DFT results

tetragonal Nb4N3, under biaxial strain of -2.4% in the (001) plane / PET-OMat-S (machine-learned potential) / average volume per atom 12 A^3/atom
HfNbC2 (space group P4/mmm), under biaxial strain of +1.6% in the (100) plane / DFT (r2SCAN) / average volume per atom 12 A^3/atom